Simulation summary

DD-RSH-CAM run on BaBiFSe2 (P4/nmm), vacancy on the selenium sublattice, site 2c at 0.25 0.25 0.8 (remark: further charges may be stable; By its imaginary polar vibration the perfect crystal would distort at 0 K, and these numbers are for the undistorted form) finished: (2+/+) level relative to the valence band maximum = 0.99 eV, (2+/+) level's depth below the conduction band minimum = 0.00 eV, (+/0) level relative to the valence band maximum = 0.99 eV, (+/0) level's depth below the conduction band minimum = 0.00 eV
r²SCAN with HSE06 band edges run on rutile O2Sn, barium atom occupying a tin lattice site (remark: further charges may be stable) finished: unpaired-electron count n_unp at a net charge of +2 = 2, unpaired-electron count n_unp at a net charge of -1 = 1, unpaired-electron count n_unp at a net charge of -2 = 0.00
r²SCAN with HSE06 band edges run on In2AlN3 (Cmc21), interstitial N, in equilibrium with the phases into which the crystal would decompose finished: E_form (EF at midgap) = 3.21 eV
HSE06 run on Hf2N2Se (P63/mmc), vacancy on the selenium sublattice (remark: further charges may be stable) finished: (2+/+) level relative to the valence band maximum = 1.14 eV, (2+/+) level's depth below the conduction band minimum = 0.33 eV
r²SCAN+rVV10 run on Ba4Br2Si3 (P21/c), (100)-oriented surface, outermost layer Br, subsurface Br finished: theoretical surface gap = 0.44 eV
r²SCAN with HSE06 band edges run on Al10O16Zn (R3m), magnesium atom occupying an aluminum lattice site, site 3a at 0 0 0.62, in the growth that favours it most (remark: further charges may be stable) finished: E_form (EF at midgap) = -1.00 eV
r²SCAN with HSE06 band edges run on AlLa3MgS7 (P63), vacancy on the sulfur sublattice, site 6c at 0.1 0.58 0.27 finished: (2+/0) level relative to the valence band maximum = 2.22 eV, (2+/0) level's depth below the conduction band minimum = 1.15 eV, (0/-) level relative to the valence band maximum = 3.30 eV, (0/-) level's depth below the conduction band minimum = 0.07 eV
r²SCAN+rVV10 run on AsSe4Te (C2/m), (100)-oriented surface, outermost layer 2 Se, subsurface AsTe finished: γ_surf = 0.19 J/m^2
HSE06 run on CaIn2S4 (Cccm), vacancy on the sulfur sublattice, site 8k at 0.25 0.25 0.18 (remark: further charges may be stable) finished: (2+/0) level relative to the valence band maximum = 1.40 eV, (2+/0) level's depth below the conduction band minimum = 1.71 eV, (0/2-) level relative to the valence band maximum = 2.53 eV, (0/2-) level's depth below the conduction band minimum = 0.58 eV
HSE06 run on Ga7Te10 (R32), (01-12)-oriented surface, outermost layer 2 Ga, subsurface Te, from the bulk band edges finished: ionisation energy = 5.09 eV
HSE06 run on CsLaO12P4 (P21), (10-2)-oriented surface, outermost layer a half layer of O, subsurface O, from the bulk band edges finished: electron affinity χ = 2.29 eV
HSE06 run on ScSiTe3 (P-31m), bromine atom occupying a tellurium lattice site (remark: further charges may be stable) finished: (+/-) level relative to the valence band maximum = 1.10 eV, (+/-) level's depth below the conduction band minimum = 0.14 eV
r²SCAN+rVV10 run on C17H9Cl2NO3Pb (P-1), (10-1) surface, ending in HCl (out of C2OH2Cl) over H (out of CH2), CH (out of CH2), C2OH (out of C2OH2Cl) and C finished: γ_surf = 0.20 J/m^2
r2SCAN run on zinc-blende GaP (F-43m), migration of the S_P–V_P pair, 2+ charge state (remark: The guest and the vacancy have formal charges of one sign, so they may repel, and be kept together only by the definition) finished: migration barrier in all three dimensions = 2.59 eV, max. ETS over solute jumps = 2.10 eV
r²SCAN+rVV10 run on CdBeTe2 (Pmc21), (010) surface, ending in Te over Be, from the bulk band edges finished: electron affinity χ = 3.50 eV
HSE06 run on wurtzite AlN, complex formed by a calcium atom occupying an aluminum lattice site and a sulfur atom occupying a nitrogen lattice site finished: association energy (energy cost of separating the pair) for Ca_Al (q = +1) + S_N (q = +1) ⇌ (Ca_Al–S_N) (q = +2) = -0.13 eV, association energy (energy cost of separating the pair) for Ca_Al (q = 0) + S_N (q = +1) ⇌ (Ca_Al–S_N) (q = +1) = 0.15 eV, association energy (energy cost of separating the pair) for Ca_Al (q = -1) + S_N (q = +1) ⇌ (Ca_Al–S_N) (q = 0) = 0.41 eV
r²SCAN+rVV10 run on BaSeSrTe (R3m), (10-11)-oriented surface, outermost layer a half layer of Te, subsurface Sr, from the bulk band edges finished: electron affinity χ = 3.39 eV
r²SCAN with HSE06 band edges run on Na2Sb4O7 (C2/c), interstitial H (remark: further charges may be stable) finished: (+/-) level relative to the valence band maximum = 2.64 eV, (+/-) level's depth below the conduction band minimum = 1.40 eV
HSE06 run on CaCu4O8Sr3 (Pmmm), (010)-oriented surface, outermost layer Cu4O4, subsurface Sr3CaO4, from the bulk band edges finished: ionisation energy = 6.26 eV
r²SCAN+rVV10 run on GaS (P-6m2) finished: exfoliation energy = 15.4 meV/Å^2, layer exfoliation energy (ΔE_exf) = 43 meV atom⁻¹, IE (monolayer) = 6.49 eV, monolayer electron affinity = 3.69 eV
HSE06 run on orthorhombic perovskite CaO3Ti, fluorine atom occupying an oxygen lattice site, site 4c at 0.48 0.25 0.58 (remark: further charges may be stable; By its imaginary polar vibration the perfect crystal would distort at 0 K, and these numbers are for the undistorted form) finished: (+/0) level relative to the valence band maximum = 3.92 eV, (+/0) level's depth below the conduction band minimum = 0.00 eV
HSE06 run on MgN5O2P3Sr (P21/c), vacancy on the oxygen sublattice, site 4e at 0.28 0.55 0.45 finished: (2+/0) level relative to the valence band maximum = 1.44 eV, (2+/0) level's depth below the conduction band minimum = 4.18 eV
r2SCAN run on RuGa3 (P42/mnm), neutral Ru vacancy, Ru-rich finished: variation of the total magnetic moment = 0.0 μ_B
r²SCAN+U run on CoO2Pt (R-3m), (01-12)-oriented surface, outermost layer O, subsurface CoPt finished: γ_surf = 1.63 J/m^2
r²SCAN with HSE06 band edges run on MgO6P2 (C2/c), nitrogen atom occupying an oxygen lattice site, site 8f at 0.08 0.11 0.15, in the growth that favours it most (remark: further charges may be stable) finished: formation energy E_f of the defect with charge 0 for a Fermi level at the top of the valence band = 2.34 eV, formation energy E_f of the defect with charge -1 for a Fermi level at the top of the valence band = 4.83 eV
r²SCAN+U run on orthorhombic FeNdO3, (100)-oriented surface, outermost layer 2 O, subsurface Nd (remark: 4f levels left out) finished: filled surface-state level above Ev = 0.24 eV, direction-averaged surface stress (tensile positive) = 1.0 N/m
r²SCAN+rVV10 with HSE06 band edges run on příbramite (CuSbSe2) (Pnma), magnesium atom occupying a copper lattice site, in the growth that favours it most finished: E_form (EF at midgap) = 0.73 eV
r²SCAN with HSE06 band edges run on Bi2O2S3Sr2 (C2/m), fluorine atom occupying an oxygen lattice site, in the growth that favours it most finished: formation energy E_f of the defect with charge +1 for a Fermi level at the top of the valence band = -0.52 eV, formation energy E_f of the defect with charge 0 for a Fermi level at the top of the valence band = 1.04 eV, formation energy E_f of the defect with charge -1 for a Fermi level at the top of the valence band = 2.89 eV
r2SCAN run on CaGaN (P4/nmm), neutral Ca vacancy, Ca-rich finished: energy of formation with atoms fixed at their unrelaxed positions = 6.35 eV
HSE06 run on Ca4N2S (Cmcm), (001)-oriented surface, outermost layer CaS, subsurface Ca, from the bulk band edges finished: ionisation energy = 3.14 eV
r2SCAN run on Cu3Sb0.625As0.375S4 (I-42m), random solid solution finished: volume per atom = 18.9 Å^3/atom
r²SCAN+rVV10 with HSE06 band edges run on Na2AuSb (Cmcm), Cr on Na's site, in the growth that favours it most finished: E_form (EF at midgap) = 1.18 eV